Formula; Space group; Case; Functional; Remark; Result
cubic ScZrGe4; F-43m, cubic; -; DFT-PBEsol; -; "average DOS within approximately ±0.2 eV of the Fermi level 0.865 states/eV per atom; unscreened plasma energy averaged over polarisation directions 4.160 eV; directionally averaged resistivity–mean free path product 12.41 10⁻¹⁶ Ω m²"
trigonal TaPt2SSe5; P3m1, trigonal; (0001) in-plane biaxial strain of -0.8%; r2SCAN+D3(BJ); -; lowest zone-center optical phonon frequency (negative if imaginary) 19.34 cm⁻¹
trigonal Ca2MgS3; P-3m1, trigonal; -; hybrid DFT (HSE06); -; calculated electronic band gap 3.59 eV
rhombohedral Hf2TaNb3N6; R32, rhombohedral; -; DFT (r2SCAN); -; "cell length a 5.221 Å; unit cell dimension c 16.68 Å; ρ_calc 11.39 g/cc; average nearest-neighbor distance ⟨dNN⟩ 2.213 Å"
monoclinic K5CuO4; C2/m, monoclinic; -; DFT (r2SCAN); -; conduction-band effective mass 5.24 m_0
Hf2ZrTiS8; Pm; -; vdW-DF3-opt2; doubtful: it includes the strain energy of another functional's geometry; ΔH_mix relative to HfZrS4 (P2/m) and HfTiS4 (P2/m) 6.733 meV per atom
tetragonal LaIr2Ga2; I4/mmm, tetragonal; -; MACE-MPA-0 (machine-learned potential); -; atomic volume 19.2 Å^3/atom
orthorhombic BaSrZn2O4; Pmn2_1, orthorhombic; -; DFT (r2SCAN); -; atomic volume 14.6 Å^3/atom
tetragonal LiZnPSe4; I-4, tetragonal; -; rSCAN; -; enthalpy of formation -0.61 eV per atom
monoclinic Na2YScS4; P2/m, monoclinic; -; MACE-MPA-0 (machine-learned potential); -; B0 44 GPa
tetragonal ordered Cd0.2Mg0.8O; I-4m2, tetragonal; [001]–[100] shear strain: +6.75%; DFT (r2SCAN); -; "lowest zone-center optical phonon frequency (negative if imaginary) 80.08 cm⁻¹; one-third of the trace of the high-frequency dielectric tensor 3.265; long-wavelength index of refraction (isotropic average) 1.807"
tetragonal LaMgPd2Zn; I-4m2, tetragonal; -; PET-MAD-S 1.6 (machine-learned potential); -; atomic volume 20.1 Å^3/atom